Computed values

Formula, Symmetry, Case, Theory, Remark, Maximum eigenvalue of the atom's 3×3 on-site Hessian block (all other atoms frozen) [eV/Å²], Self-force constant along the middle principal axis with the rest of the lattice frozen [eV/Å²], Self-force constant along the softest principal axis with the rest of the lattice frozen [eV/Å²]
m-hafnium oxide, -, "Ca substitutional on Hf next to a S substitutional on O, charge +2, at a 3-fold site of O, C1 symmetry, atom: the defect's S, with 2 O, 4 Hf and 1 Ca as neighbours", r²SCAN, -, 34.7, 26.8, 18.8
4H-silicon carbide, -, "As substitutional on Si next to a S substitutional on C, 4H polytype, charge +1, C3v symmetry, atom: the defect's S, with 3 Si and 1 As as neighbours", r²SCAN, -, 21.2, 21.0, 14.2
zinc blende aluminum arsenide, "F-43m, #216", "Be substitutional on Al next to an As monovacancy, charge +2, C3v symmetry, atom: the defect's Be, with 3 As as neighbours", r²SCAN, -, 9.55, 9.54, 3.11
ZB indium phosphide, -, "Mg substitutional on In next to a P antisite on the In site, charge -1, C1 symmetry, atom: the defect's Mg, with 4 P as neighbours", r²SCAN, further local modes may be missing, 7.19, 6.17, 4.95